Simulation summary

formula; space group; system; method; result
BiAl₃Te₂; I4/mmm; -; r²SCAN; "volumetric mass density 5.978 g/cm3; mean distance to the closest neighbouring atom 2.886 Å; a-axis lattice constant 4.160 Å; lattice constant c 17.50 Å; mean Al-site bond distance (CN = 6) 2.933 Å"
SnGeSeTe; R3m; -2% biaxial strain in the (10-10) plane; Hartree-Fock; theoretical lowest direct bandgap 4.512 eV
Mn₃CrTa₂; R-3m; spins 120° order; GGA-PBEsol; "largest local spin magnetic moment μ_spin 0.011 Bohr magnetons; energy relative to the ferromagnetically initialized state 11.55 meV per Mn atom"
Mg₄KPAs₂; P4/mmm; -; GGA-PBEsol; "volumetric mass density 2.708 g/cm3; mean distance to the closest neighbouring atom 2.755 Å; a-axis lattice constant 4.379 Å; lattice constant c 10.14 Å; mean K-site bond distance (CN = 20) 3.992 Å"